First-principles data

compound  space group  system  method  result  measured
Co<sub>3</sub>Mn<sub>3</sub>AsP<sub>2</sub>  P-62m, hexagonal  -  PET-OMat-S (machine-learned potential)  atomic volume 12 Å³ per atom  -
L12 Ni<sub>3</sub>Mn  -  -0.5% equibiaxial strain in (111)  GGA-PBEsol  magnetization M 1.1 μB per atom  unstrained Ni3Mn (Cu3Au type (L1_2), Pm-3m): saturation moment per atom = 1.02 μB